Task: estimate the MACE-MPA-0 (machine-learned potential) result for Zn4Cu (space group C2/m, #12).
Answer: bulk modulus 80 GPa